Within r2SCAN+rVV10, the reaction O-Cu(acac)* + H2 → O-CuH* + Hacac (co-reactant's ligand exchange; following O-H* + Cu(acac)2 → O-Cu(acac)* + Hacac; the grafted Cu is bonded to one O of the surface) on alpha-cristobalite SiO2 (101) surface, single silanol coverage 4.9 /nm² (surface supercell of 1.63 nm²) is found to have a transition-state interatomic distance of the H–O bond made in the reaction of 1.47 Å, a transition-state interatomic distance of the Cu–H bond made in the reaction of 1.65 Å, a R(H-H) in the transition-state geometry, bond broken of 0.88 Å, a TS bond length of the shorter of the two Cu–O bonds that are cleaved of 1.91 Å, a TS bond length of the longer of the two Cu–O bonds that are cleaved of 2.77 Å and a lower bound on the imaginary mode frequency at the first-order saddle point of 462 1/cm.
Within HSE06 ΔSCF on r2SCAN geometries, an O atom (neighbours Ga at 1.85 Å (which has 4 O), Ga at 1.90 Å (5 O), In at 2.10 Å (6 O); 2.37 Å from the defect) at an O vacancy (charge +2; the missing O was bonded to 1 In and 2 Ga; nearest metals In at 2.3 Å, Ga at 2.5 Å, Ga at 2.9 Å, Ga at 3.1 Å and Ga at 3.3 Å) in amorphous In-Ga-O with In:Ga = 1:5 (remark: not checked against measurements; a learned potential made the glass; includes a lasting rearrangement of the glass; without the cell's charged background, about 0.2 eV higher per unit of positive charge) is found to have an O 1s core-level binding energy shift relative to the O average in the defect-free film of -0.07 eV.
Within LAK on r2SCAN geometries, an O atom (bonded to 3 Ga; 3.01 Å from the defect) at an O vacancy (charge 0; the missing O was bonded to 2 Ga and 1 Zn; nearest metals Ga at 1.6 Å, Ga at 1.6 Å, Zn at 2.3 Å, Ga at 2.9 Å and Ga at 3.2 Å) in amorphous Ga-Zn-O with Ga:Zn = 5:1 (remark: such values missed their lab check; a learned potential made the glass) is found to have an oxygen-17 quadrupolar coupling C_Q of 5.14 MHz.
Within r2SCAN+rVV10, polar Pca2₁ Hf0.5Zr0.5O2 containing Sr on 3.12% of cation sites together with compensating O-site vacancies on 1.56% of O sites (coherent with the (111) plane of the polar phase at +3% biaxial strain, in its own most stable orientation, one SQS supercell (Zr16Hf15SrO63)) (remark: not checked against measurements) is found to have a smallest pseudocubic lattice constant of 5.112 Å, a bpc (apc ≤ bpc ≤ cpc) of 5.135 Å and a longest edge of the pseudocubic cell of 5.326 Å.